Calculated properties

When HgTiO3 [R-3c] is calculated with r2SCAN, the total magnetic moment per atom is 0.00 μB per atom.
When rhombohedral Ta4HfN3 [#166] is calculated with PBE, the total magnetic moment per atom is 0.00 μB per atom.
When cubic NbSrO3 [#204] is calculated with r2SCAN, the total magnetic moment per atom is 0.00 μB per atom.
When Y5PdTe4 [I4/m] is calculated with r2SCAN (remark: the magnetic order is undecided), the total magnetic moment per atom is 0.06 μB per atom.